First-principles data

crystal; space group; method; remark; result
CeAuIn; P-62m; DFT-r2SCAN; -; "ω_p 2.62 eV; square root of the mean-square Fermi velocity 3.70 ×10⁵ m/s; resistivity–mean free path product (ρλ) 27.9 ×10⁻¹⁶ Ω m²; min. plasma freq. 1.97 eV; max. plasma freq. 3.59 eV; figure of merit ρλ along the optimal transport axis 15.4 ×10⁻¹⁶ Ω m²"
LaYSi; P4/nmm; DFT-r2SCAN; -; "mean Bader charge on lanthanum atoms 1.17 e; mean Bader charge on yttrium atoms 1.17 e; mean Bader charge on silicon atoms -2.33 e"
MgSnBr4; P2/m; r2SCAN+rVV10; -; average volume per atom 30.2 Å³ per atom
C17H13FO2; P-1; r2SCAN+rVV10; -; formation energy from the elements -0.17 eV atom⁻¹
CsFe2PdCl8; C2/m; r2SCAN+U+rVV10; -; formation energy from the elements -1.14 eV atom⁻¹
YbZn2P2; P-3m1; DFT-r2SCAN; -; "absorptive part of the interband relative permittivity at 0.5 eV 12; absorptive part of the interband relative permittivity at 0.75 eV 7.2; absorptive part of the interband relative permittivity at 1 eV 6.3; absorptive part of the interband relative permittivity at 1.25 eV 5.2; absorptive part of the interband relative permittivity at 1.5 eV 4.4; absorptive part of the interband relative permittivity at 2 eV 4.7"
SrYPd2; P4/mmm; DFT-r2SCAN; -; "color coordinate L* 80; CIELAB a* (+ red, − green) -2; CIE 1976 b* coordinate 15; C* (CIELAB color) 15"
ZrSnGe; Cmcm; DFT-r2SCAN; -; "absorptive part of the interband relative permittivity at 3 eV 22; absorptive part of the interband relative permittivity at 5 eV 13"
Pd6In2Te; P-62m; DFT-r2SCAN; -; calculated energy band gap 0.00 eV
NbV6Sn6; P6/mmm; DFT-r2SCAN; -; "reflectance at 450 nm 45 %; reflectance at 550 nm 50 %; reflectance at 633 nm 51 %; reflectance at 650 nm 51 %"
Rb2PmDySe4; P2/m; r2SCAN+rVV10 shifted to the HSE06 gap; 4f levels left out; "calculated E_onset − E_g 0.63 eV; direct absorption onset at α = 10 μm⁻¹ 3.42 eV; direct optical absorption coefficient α at λ = 589 nm 0.00 per μm; theoretical maximum power conversion efficiency of a 0.5 μm thick solar cell from direct absorption 2.4 %"
BaSn4Te5; Immm; DFT-HSE06; -; "calculated minimum direct band gap 0.81 eV; calculated band gap with SOC 0.60 eV; calculated lowest direct bandgap including spin-orbit interaction 0.60 eV"
Ta2Pt9Cu; P4/mmm; DFT-r2SCAN; -; "color coordinate L* 82; CIELAB a* (+ red, − green) -3; CIE 1976 b* coordinate 2; C* (CIELAB color) 4"
Zr2TaIn; P4/mmm; DFT-r2SCAN; -; formation energy from the elements -0.17 eV atom⁻¹
Rb2Fe4O7; P-31m; DFT-HSE06; -; calculated energy band gap 3.29 eV
LaAlSe2; Pm; DFT-r2SCAN; -; "electric field gradient V_zz at La 3.51 ×10²¹ V/m²; (V_xx − V_yy)/V_zz at the La site 0.77; modulus of the lanthanum nuclear quadrupole coupling e²Qq/h 17.5 MHz; La NQR frequency ν_NQR (highest line) 3.50 MHz; electric field gradient V_zz at Al -3.68 ×10²¹ V/m²; (V_xx − V_yy)/V_zz at the Al site 0.28"
La8NTe3S3; R-3m; r2SCAN+rVV10; -; N(E_F) 0.33 per eV per atom
Ba2BiFeS5; Pnma; r2SCAN+rVV10; -; "elastic shear modulus 20.8 GPa; elastic modulus 52.3 GPa; Poisson's ratio σ 0.26; mass density 4.89 g/cm^3; bulk modulus B 34.3 GPa; A_U 1.1"
Tl3Ce2NpS6; C2/m; r2SCAN+rVV10; -; "distance between the nearest neptunium and sulfur atoms 2.81 Å; distance between the nearest cerium and sulfur atoms 2.86 Å; distance between the nearest thallium and sulfur atoms 3.23 Å"
Hg2NbCl5; I4mm; r2SCAN+rVV10; -; net magnetic moment μ 0.00 μB per atom
C10H8O8Zn; C2/c; r2SCAN+rVV10; -; elastic modulus c46 11.2 GPa
BaAgSb; P63/mmc; r2SCAN+rVV10; -; "5p orbital population per Ba atom (occupied states) 6.0; centroid of the occupied Ba 5p PDOS (E_VBM = 0) -14.06 eV; 4d orbital population per Ag atom (occupied states) 9.9; centroid of the occupied Ag 4d PDOS (E_VBM = 0) -5.18 eV; 5s orbital population per Sb atom (occupied states) 1.7; centroid of the occupied Sb 5s PDOS (E_VBM = 0) -9.46 eV"
Na2PbPuF8; Pmmm; DFT-r2SCAN; -; "effective density of states at the valence band edge at 300 K 2.1e+20 cm⁻³; ΔE to next VB (same spin) 0.50 eV; depth of the opposite-spin valence-band top below the VBM 0.01 eV"
C21H34O4SSi; P1; r2SCAN+rVV10; -; "electron effective mass along an axis tilted 8 degrees from [1−10] 3.6 mₑ; electron effective mass along an axis tilted 4 degrees from [110] 15 mₑ"